rev-vdW-DF2 gives Ta_3 adsorbed on pristine β-Si₃N₄(0001) (lowest-energy structure found, unreacted with the surface) (remark: the same calculation in r2SCAN+rVV10 missed its lab check; rests on an intact structure that is metastable against reacting with the surface; the surface is metastable, as it has a lower form) an E/atom above the bulk metal of 0.59 eV and an energy released per atom on forming the adsorbed cluster from free gas-phase atoms (positive if exothermic) of 7.66 eV.
r2SCAN+rVV10 gives a 2-atom Fe cluster on monolayer MoTe2 (lowest form found, unreacted with the surface) (remark: this method missed its lab check; an atom lies within the surface; rests on an intact structure that is metastable against reacting with the surface) an E/atom above the bulk metal of 2.47 eV and an energy released per atom on forming the adsorbed cluster from free gas-phase atoms (positive if exothermic) of 2.42 eV.
r2SCAN+rVV10 gives Pd_2 cluster on the clean InP(110) surface (lowest-energy structure found, surface reactions included) (remark: this method missed its lab check; an atom lies within the surface; it reacts with the surface, and a lower structure may well be missing; this method wrongly makes the bulk metal magnetic) an E/atom above the bulk metal of 0.43 eV.
r2SCAN+rVV10 gives a 3-atom niobium nucleus on the clean monoclinic HfO₂(1̄11) surface (lowest-energy structure found, unreacted with the surface) (remark: this method missed its lab check) an E/atom above the bulk metal of 2.24 eV and an energy released per atom on forming the adsorbed cluster from free gas-phase atoms (positive if exothermic) of 4.52 eV.